Y2ZnGaGeAsO2 in R3m
functional: r2SCAN+rVV10
shear modulus: 53 GPa
Young's modulus: 134 GPa

Ni6PtO8 in Fm-3m
functional: r2SCAN+U
shear modulus: 86 GPa
Young's modulus: 223 GPa

Ag2BaGeS4 in I222, orthorhombic
functional: r2SCAN
shear modulus: 18 GPa
Young's modulus: 47 GPa

ZrAl3ZnN5 in P21, monoclinic
functional: r2SCAN
shear modulus: 87 GPa
Young's modulus: 224 GPa

Zr4O5N2 in Fmm2
functional: r2SCAN
shear modulus: 101 GPa
Young's modulus: 260 GPa

ScZrTe3 in R3m
functional: r2SCAN
shear modulus: 13 GPa
Young's modulus: 33 GPa

SnTi2SrO6 in Amm2, orthorhombic
functional: r2SCAN
shear modulus: 47 GPa
Young's modulus: 118 GPa

TaGeSi in I4mm, tetragonal
functional: r2SCAN
shear modulus: 145 GPa
Young's modulus: 340 GPa

In2BeTe4 in I-4, tetragonal
functional: r2SCAN
shear modulus: 19 GPa
Young's modulus: 47 GPa

Na3CaFe2(PO4)3 in C2/c
functional: r2SCAN+U
shear modulus: 36 GPa
Young's modulus: 94 GPa

K2Te3 in Pnma, orthorhombic
functional: r2SCAN+rVV10
shear modulus: 10 GPa
Young's modulus: 25 GPa

HfAs2Se2 in R-3m, rhombohedral
functional: r2SCAN+rVV10
shear modulus: 19 GPa
Young's modulus: 48 GPa